We ran LAK on r²SCAN geometries on a Ga atom (neighbours O at 1.82, 1.86 and 1.99 Å; nearest metal Zn at 3.02 Å; 1.7 Å from the defect) with the most spin in its sphere at an O vacancy (charge +1; the missing O was bonded to 1 Ga and 2 Zn; nearest metals Ga at 1.7 Å, Zn at 2.0 Å, Zn at 2.3 Å, Ga at 3.2 Å and Ga at 3.5 Å) in amorphous Ga-Zn-O with Ga:Zn = 1:2 (remark: a learned potential made the glass; this form is never the stable one in HSE06) and found that its spin-up minus spin-down s-electron count in the atomic PAW sphere is 0.094 electrons, its l = 1 projected spin population in the atom's PAW augmentation sphere is 0.090 electrons and its atomic d spin population ρ$_d$ within the PAW radius is 0.004 electrons.
We ran LAK on r²SCAN geometries on an In atom (neighbours O at 2.07, 2.10, 2.15, 2.16 and 2.17 Å; nearest metal Zn at 2.97 Å; 5.2 Å from the defect) at an O vacancy (charge +1; the missing O was bonded to 2 In and 2 Zn; nearest metals Zn at 2.0 Å, Zn at 2.0 Å, In at 2.5 Å, In at 2.7 Å and Zn at 2.8 Å) in amorphous mixed oxide of indium, gallium and zinc in the atomic proportions 5:1:3 (remark: a learned potential made the glass; it may ionize in a larger cell; this form is never the stable one in HSE06) and found that its spin-up minus spin-down s-electron count in the atomic PAW sphere is 0.003 electrons, its l = 1 projected spin population in the atom's PAW augmentation sphere is 0.002 electrons and its atomic d spin population ρ$_d$ within the PAW radius is 0.000 electrons.
When a Ga atom (neighbours O at 1.85, 1.90, 1.98 and 2.24 Å; nearest metal Ga at 3.00 Å; 1.95 Å from the defect) with the most spin in its sphere at an O vacancy (charge +1; the missing O was bonded to 3 Ga; nearest metals Ga at 1.7 Å, Ga at 2.0 Å, Ga at 2.3 Å, Ga at 3.3 Å and Ga at 3.3 Å) in non-crystalline Ga$_2$O$_3$ is calculated with HSE06 on r²SCAN geometries (remark: a learned potential made the glass; this form is never the stable one in HSE06), the spin-up minus spin-down s-electron count in the atomic PAW sphere is 0.084 electrons, the l = 1 projected spin population in the atom's PAW augmentation sphere is 0.090 electrons and the atomic d spin population ρ$_d$ within the PAW radius is 0.014 electrons.
We ran HSE06 on r²SCAN geometries on a Zn atom (neighbours O at 1.92, 1.94 and 1.95 Å; nearest metal Ga at 2.89 Å; 1.7 Å from the defect) at an O vacancy (charge +1; the missing O was bonded to 2 Ga and 1 Zn; nearest metals Ga at 1.6 Å, Zn at 1.7 Å, Ga at 2.1 Å, Zn at 3.6 Å and Zn at 3.6 Å) in amorphous InGaZnO$_4$ cooled from the melt at 3 K/ps (remark: a learned potential made the glass; this form is never the stable one in HSE06) and found that its spin-up minus spin-down s-electron count in the atomic PAW sphere is 0.031 electrons, its l = 1 projected spin population in the atom's PAW augmentation sphere is 0.041 electrons and its atomic d spin population ρ$_d$ within the PAW radius is 0.010 electrons.
We ran HSE06 on r²SCAN geometries on a Zn atom (neighbours O at 1.99, 2.00, 2.07, 2.12 and 2.16 Å; nearest metal Zn at 3.03 Å; 4.48 Å from the defect) at interstitial H (charge 0; as H on metal; nearest metals Zn at 1.7 Å, Zn at 1.7 Å, Zn at 2.6 Å, Zn at 2.8 Å and Zn at 3.1 Å) in amorphous mixed oxide of indium, gallium and zinc in the atomic proportions 2:1:3 (remark: a learned potential made the glass; this form is never the stable one in HSE06) and found that its spin-up minus spin-down s-electron count in the atomic PAW sphere is -0.003 electrons, its l = 1 projected spin population in the atom's PAW augmentation sphere is -0.001 electrons and its atomic d spin population ρ$_d$ within the PAW radius is 0.008 electrons.
We ran DFT (r2SCAN) on an In atom (neighbours O at 2.08, 2.08, 2.10, 2.14 and 2.22 Å; nearest metal Zn at 2.97 Å; 3.18 Å from the defect) at interstitial H (charge 0; as H on metal; nearest metals Zn at 1.7 Å, In at 2.4 Å, Zn at 3.0 Å, In at 3.2 Å and Zn at 3.2 Å) in amorphous In-Ga-Zn oxide (In:Ga:Zn = 4:2:3) (remark: a learned potential made the glass; the structure isn't a minimum in HSE06; this form is never the stable one in HSE06) and found that its spin-up minus spin-down s-electron count in the atomic PAW sphere is -0.001 electrons, its l = 1 projected spin population in the atom's PAW augmentation sphere is -0.001 electrons and its atomic d spin population ρ$_d$ within the PAW radius is 0.000 electrons.
When an O atom (neighbours Zn at 1.90 Å (which has 4 O), In at 2.05 Å (5 O), In at 2.14 Å (6 O); 2.43 Å from the defect) at an O vacancy holding two H (charge +1; as two H on metals; the missing O was bonded to 2 In and 1 Ga; nearest metals Ga at 1.7 Å, In at 2.1 Å, Zn at 3.1 Å, In at 3.3 Å and Zn at 3.3 Å) in amorphous In-Ga-Zn oxide (In:Ga:Zn = 5:1:6) is calculated with HSE06 on r²SCAN geometries (remark: a learned potential made the glass; the structure isn't a minimum in HSE06; this form is never the stable one in HSE06), the spin-up minus spin-down s-electron count in the atomic PAW sphere is 0.005 electrons and the l = 1 projected spin population in the atom's PAW augmentation sphere is 0.126 electrons.
When a Zn atom (neighbours O at 1.93, 1.98 and 2.03 Å; H at 1.73 Å; nearest metal Zn at 3.04 Å; 1.73 Å from the defect) at an O vacancy holding one H (charge 0; as H on metal; the missing O was bonded to 1 Ga and 3 Zn; nearest metals Ga at 1.8 Å, Zn at 1.9 Å, Zn at 2.4 Å, Zn at 2.7 Å and Ga at 2.9 Å) in amorphous mixed oxide of indium, gallium and zinc in the atomic proportions 1:3:6 is calculated with DFT (r2SCAN) (remark: a learned potential made the glass; it may ionize in a larger cell; this form is never the stable one in HSE06), the spin-up minus spin-down s-electron count in the atomic PAW sphere is 0.019 electrons, the l = 1 projected spin population in the atom's PAW augmentation sphere is 0.019 electrons and the atomic d spin population ρ$_d$ within the PAW radius is 0.005 electrons.
When an O atom (neighbours Ga at 1.91 Å (which has 4 O), Zn at 1.99 Å (5 O), Ga at 2.02 Å (5 O), Zn at 2.14 Å (4 O); 2.33 Å from the defect) at an O vacancy holding two H (charge +1; as two H on metals; the missing O was bonded to 3 Ga and 1 Zn; nearest metals Ga at 1.8 Å, Ga at 2.0 Å, Ga at 2.4 Å, Zn at 2.5 Å and Ga at 3.5 Å) in amorphous mixed oxide of indium, gallium and zinc in the atomic proportions 1:4:1 is calculated with DFT (r2SCAN) (remark: a learned potential made the glass; the structure isn't a minimum in HSE06; this form is never the stable one in HSE06), the spin-up minus spin-down s-electron count in the atomic PAW sphere is 0.006 electrons and the l = 1 projected spin population in the atom's PAW augmentation sphere is 0.103 electrons.
When an In atom (neighbours O at 2.11, 2.13, 2.15, 2.20 and 2.34 Å; nearest metal Ga at 2.96 Å; 2.34 Å from the defect) at an O vacancy (charge +1; the missing O was bonded to 4 In; nearest metals In at 1.9 Å, In at 2.3 Å, In at 2.5 Å, In at 2.7 Å and In at 3.6 Å) in amorphous In-Ga-Zn oxide (In:Ga:Zn = 2:1:1) is calculated with DFT (r2SCAN) (remark: a learned potential made the glass; this form is never the stable one in HSE06), the spin-up minus spin-down s-electron count in the atomic PAW sphere is 0.011 electrons, the l = 1 projected spin population in the atom's PAW augmentation sphere is 0.014 electrons and the atomic d spin population ρ$_d$ within the PAW radius is 0.006 electrons.
When an In atom (neighbours O at 2.05, 2.11, 2.14, 2.23 and 2.26 Å; nearest metal In at 3.14 Å; 2.35 Å from the defect) at an O vacancy (charge +1; the missing O was bonded to 4 In; nearest metals In at 2.2 Å, In at 2.2 Å, In at 2.3 Å, In at 2.7 Å and In at 3.8 Å) in amorphous mixed oxide of indium, gallium and zinc in the atomic proportions 4:1:1 is calculated with LAK on r²SCAN geometries (remark: a learned potential made the glass; it may ionize in a larger cell; this form is never the stable one in HSE06), the spin-up minus spin-down s-electron count in the atomic PAW sphere is 0.011 electrons, the l = 1 projected spin population in the atom's PAW augmentation sphere is 0.007 electrons and the atomic d spin population ρ$_d$ within the PAW radius is 0.005 electrons.
When a Ga atom (neighbours O at 1.90, 1.92, 1.94, 1.95 and 2.02 Å; H at 2.07 Å; nearest metal Ga at 2.90 Å; 2.07 Å from the defect) at interstitial H (charge 0; as H on metal; nearest metals Ga at 2.1 Å, Ga at 2.1 Å, Ga at 2.6 Å, Ga at 3.0 Å and Ga at 3.1 Å) in amorphous In-Ga-O with In:Ga = 1:5 is calculated with DFT (r2SCAN) (remark: a learned potential made the glass; this form is never the stable one in HSE06), the spin-up minus spin-down s-electron count in the atomic PAW sphere is -0.007 electrons, the l = 1 projected spin population in the atom's PAW augmentation sphere is 0.000 electrons and the atomic d spin population ρ$_d$ within the PAW radius is 0.013 electrons.
We ran LAK on r²SCAN geometries on an In atom (neighbours O at 2.09, 2.14, 2.14 and 2.14 Å; nearest metal Ga at 3.13 Å; 1.73 Å from the defect) with the most spin in its sphere at an O vacancy holding one H (charge 0; as H on metal; the missing O was bonded to 1 In and 2 Ga; nearest metals In at 1.7 Å, Ga at 1.8 Å, In at 2.7 Å, Ga at 2.8 Å and Ga at 3.3 Å) in amorphous mixed oxide of indium, gallium and zinc in the atomic proportions 1:2:1 (remark: a learned potential made the glass; it may ionize in a larger cell; this form is never the stable one in HSE06) and found that its spin-up minus spin-down s-electron count in the atomic PAW sphere is 0.076 electrons, its l = 1 projected spin population in the atom's PAW augmentation sphere is 0.058 electrons and its atomic d spin population ρ$_d$ within the PAW radius is 0.007 electrons.
We ran DFT (r2SCAN) on a Ga atom (neighbours O at 1.81, 1.83 and 1.83 Å; nearest metal Ga at 2.73 Å; 1.77 Å from the defect) at an O vacancy (charge +1; the missing O was bonded to 1 In and 2 Ga; nearest metals Ga at 1.7 Å, Ga at 1.8 Å, In at 2.5 Å, In at 3.5 Å and In at 3.8 Å) in amorphous In-Ga-O with In:Ga = 1:1 (remark: a learned potential made the glass; this form is never the stable one in HSE06) and found that its spin-up minus spin-down s-electron count in the atomic PAW sphere is 0.028 electrons, its l = 1 projected spin population in the atom's PAW augmentation sphere is 0.067 electrons and its atomic d spin population ρ$_d$ within the PAW radius is 0.018 electrons.
When a Ga atom (neighbours O at 1.86, 1.86, 1.89 and 1.94 Å; nearest metal Ga at 3.09 Å; 4.28 Å from the defect) at an O vacancy (charge +1; the missing O was bonded to 2 Ga and 2 Zn; nearest metals Ga at 1.8 Å, Ga at 2.0 Å, Zn at 2.5 Å, Zn at 2.5 Å and Zn at 2.8 Å) in amorphous Ga-Zn-O with Ga:Zn = 2:1 is calculated with HSE06 on r²SCAN geometries (remark: a learned potential made the glass; this form is never the stable one in HSE06), the spin-up minus spin-down s-electron count in the atomic PAW sphere is 0.020 electrons, the l = 1 projected spin population in the atom's PAW augmentation sphere is 0.013 electrons and the atomic d spin population ρ$_d$ within the PAW radius is 0.001 electrons.
We ran DFT (r2SCAN) on a Ga atom (neighbours O at 1.81, 1.88 and 1.90 Å; nearest metal Zn at 2.92 Å; 1.73 Å from the defect) with the most spin in its sphere at an O vacancy (charge +1; the missing O was bonded to 2 Ga and 1 Zn; nearest metals Ga at 1.7 Å, Ga at 1.8 Å, Zn at 2.0 Å, Ga at 2.7 Å and Zn at 3.4 Å) in amorphous mixed oxide of indium, gallium and zinc in the atomic proportions 1:3:2 (remark: a learned potential made the glass; this form is never the stable one in HSE06) and found that its spin-up minus spin-down s-electron count in the atomic PAW sphere is 0.085 electrons, its l = 1 projected spin population in the atom's PAW augmentation sphere is 0.105 electrons and its atomic d spin population ρ$_d$ within the PAW radius is 0.009 electrons.
When an In atom (neighbours O at 2.13, 2.17, 2.18, 2.19 and 2.24 Å; nearest metal Zn at 3.06 Å; 4.44 Å from the defect) at an O vacancy (charge +1; the missing O was bonded to 1 In and 3 Zn; nearest metals In at 1.9 Å, Zn at 2.0 Å, Zn at 2.1 Å, Zn at 2.3 Å and Zn at 3.4 Å) in amorphous In-Zn oxide (In:Zn = 1:3) is calculated with DFT (r2SCAN) (remark: a learned potential made the glass; it may ionize in a larger cell; this form is never the stable one in HSE06), the spin-up minus spin-down s-electron count in the atomic PAW sphere is 0.003 electrons, the l = 1 projected spin population in the atom's PAW augmentation sphere is 0.001 electrons and the atomic d spin population ρ$_d$ within the PAW radius is 0.000 electrons.
We ran HSE06 on r²SCAN geometries on an O atom (neighbours Ga at 1.82 Å (which has 3 O), In at 2.14 Å (6 O), In at 2.17 Å (6 O); 2.98 Å from the defect) at an O vacancy (charge +1; the missing O was bonded to 1 In and 2 Ga; nearest metals Ga at 1.8 Å, Ga at 2.1 Å, In at 2.6 Å, Ga at 3.3 Å and Zn at 3.6 Å) in amorphous In-Ga-Zn oxide (In:Ga:Zn = 3:2:1) (remark: a learned potential made the glass; it may ionize in a larger cell; this form is never the stable one in HSE06) and found that its spin-up minus spin-down s-electron count in the atomic PAW sphere is 0.005 electrons and its l = 1 projected spin population in the atom's PAW augmentation sphere is 0.035 electrons.
We ran HSE06 on r²SCAN geometries on a Ga atom (neighbours O at 1.82, 1.83, 1.88 and 1.91 Å; nearest metal Zn at 3.03 Å; 4.11 Å from the defect) at an O vacancy holding one H (charge 0; as H on metal; the missing O was bonded to 1 Ga and 3 Zn; nearest metals Zn at 2.0 Å, Zn at 2.0 Å, Ga at 2.0 Å, Zn at 2.1 Å and Zn at 3.6 Å) in amorphous Ga-Zn oxide (Ga:Zn = 1:1) (remark: a learned potential made the glass; this form is never the stable one in HSE06) and found that its spin-up minus spin-down s-electron count in the atomic PAW sphere is 0.003 electrons, its l = 1 projected spin population in the atom's PAW augmentation sphere is 0.005 electrons and its atomic d spin population ρ$_d$ within the PAW radius is 0.002 electrons.
When an O atom (neighbours Ga at 1.89 Å (which has 4 O), Ga at 1.95 Å (4 O), Ga at 2.11 Å (4 O), In at 2.38 Å (6 O); 2.81 Å from the defect) at an O vacancy (charge +1; the missing O was bonded to 2 In and 1 Ga; nearest metals Ga at 1.9 Å, In at 2.7 Å, Ga at 3.0 Å, Ga at 3.2 Å and In at 3.2 Å) in amorphous In-Ga-O with In:Ga = 1:2 is calculated with DFT (r2SCAN) (remark: a learned potential made the glass; it may ionize in a larger cell; this form is never the stable one in HSE06), the spin-up minus spin-down s-electron count in the atomic PAW sphere is 0.009 electrons and the l = 1 projected spin population in the atom's PAW augmentation sphere is 0.054 electrons.
When an H atom (neighbours Zn at 1.64 Å (which has 3 O); nearest O at 2.26 and 2.38 Å; H at 2.12 Å) with the most spin in its sphere at an O vacancy holding two H (charge +1; as two H on metals; the missing O was bonded to 2 Ga and 2 Zn; nearest metals Ga at 2.0 Å, Zn at 2.0 Å, Zn at 2.3 Å, Ga at 2.4 Å and Ga at 3.3 Å) in amorphous Ga-Zn-O with Ga:Zn = 5:1 is calculated with HSE06 on r²SCAN geometries (remark: a learned potential made the glass; this form is never the stable one in HSE06), the spin-up minus spin-down s-electron count in the atomic PAW sphere is 0.232 electrons.
We ran DFT (r2SCAN) on a Ga atom (neighbours O at 1.82, 1.84, 1.84 and 1.88 Å; nearest metal In at 3.05 Å; 4.82 Å from the defect) at an O vacancy (charge +1; the missing O was bonded to 2 In and 2 Ga; nearest metals Ga at 1.8 Å, Ga at 1.9 Å, In at 2.6 Å, In at 2.9 Å and Ga at 3.4 Å) in amorphous In-Ga oxide (In:Ga = 2:1) (remark: a learned potential made the glass; this form is never the stable one in HSE06) and found that its spin-up minus spin-down s-electron count in the atomic PAW sphere is 0.004 electrons, its l = 1 projected spin population in the atom's PAW augmentation sphere is 0.005 electrons and its atomic d spin population ρ$_d$ within the PAW radius is 0.001 electrons.
When an In atom (neighbours O at 2.06, 2.08, 2.14, 2.19 and 2.20 Å; nearest metal In at 3.19 Å; 2.48 Å from the defect) at interstitial H (charge 0; as H on metal; nearest metals Zn at 1.7 Å, In at 2.1 Å, In at 2.5 Å, Zn at 2.9 Å and Zn at 3.0 Å) in amorphous In-Zn-O with In:Zn = 1:2 is calculated with HSE06 on r²SCAN geometries (remark: a learned potential made the glass; the structure isn't a minimum in HSE06; this form is never the stable one in HSE06), the spin-up minus spin-down s-electron count in the atomic PAW sphere is -0.003 electrons, the l = 1 projected spin population in the atom's PAW augmentation sphere is -0.003 electrons and the atomic d spin population ρ$_d$ within the PAW radius is 0.001 electrons.
We ran HSE06 on r²SCAN geometries on an O atom (neighbours Ga at 1.91 Å (which has 4 O), Zn at 2.00 Å (4 O), In at 2.20 Å (6 O), In at 2.30 Å (4 O); 3.32 Å from the defect) at an O vacancy holding one H (charge 0; as H on metal; the missing O was bonded to 2 In and 2 Zn; nearest metals In at 1.9 Å, Zn at 2.0 Å, Zn at 2.2 Å, In at 2.7 Å and Zn at 3.5 Å) in amorphous In-Ga-Zn oxide (In:Ga:Zn = 1:1:2) (remark: a learned potential made the glass; this form is never the stable one in HSE06) and found that its spin-up minus spin-down s-electron count in the atomic PAW sphere is 0.006 electrons and its l = 1 projected spin population in the atom's PAW augmentation sphere is 0.037 electrons.
We ran DFT (r2SCAN) on a Zn atom (neighbours O at 1.93, 1.97, 2.03 and 2.08 Å; H at 1.72 Å; nearest metal In at 3.02 Å; 1.72 Å from the defect) at interstitial H (charge 0; as H on metal; nearest metals Zn at 1.7 Å, In at 1.9 Å, In at 3.4 Å, In at 3.5 Å and Zn at 3.6 Å) in amorphous mixed oxide of indium, gallium and zinc in the atomic proportions 3:1:1 (remark: a learned potential made the glass; the structure isn't a minimum in HSE06; this form is never the stable one in HSE06) and found that its spin-up minus spin-down s-electron count in the atomic PAW sphere is -0.014 electrons, its l = 1 projected spin population in the atom's PAW augmentation sphere is -0.010 electrons and its atomic d spin population ρ$_d$ within the PAW radius is 0.100 electrons.
When an In atom (neighbours O at 2.04, 2.08, 2.12 and 2.13 Å; nearest metal Zn at 3.07 Å; 2.02 Å from the defect) at an O vacancy (charge +1; the missing O was bonded to 3 In; nearest metals In at 2.0 Å, In at 2.0 Å, In at 2.2 Å, Zn at 3.2 Å and Zn at 3.2 Å) in amorphous In-Zn-O with In:Zn = 1:5 is calculated with LAK on r²SCAN geometries (remark: a learned potential made the glass; it may ionize in a larger cell; this form is never the stable one in HSE06), the spin-up minus spin-down s-electron count in the atomic PAW sphere is 0.004 electrons, the l = 1 projected spin population in the atom's PAW augmentation sphere is 0.002 electrons and the atomic d spin population ρ$_d$ within the PAW radius is 0.004 electrons.
When an In atom (neighbours O at 2.15, 2.16, 2.17 and 2.17 Å; nearest metal In at 3.24 Å; 1.95 Å from the defect) with the most spin in its sphere at an O vacancy (charge +1; the missing O was bonded to 3 In; nearest metals In at 2.0 Å, In at 2.2 Å, In at 2.3 Å, In at 3.1 Å and In at 3.6 Å) in amorphous mixed oxide of indium, gallium and zinc in the atomic proportions 10:1:1 is calculated with HSE06 on r²SCAN geometries (remark: a learned potential made the glass; it may ionize in a larger cell; this form is never the stable one in HSE06), the spin-up minus spin-down s-electron count in the atomic PAW sphere is 0.094 electrons, the l = 1 projected spin population in the atom's PAW augmentation sphere is 0.063 electrons and the atomic d spin population ρ$_d$ within the PAW radius is 0.009 electrons.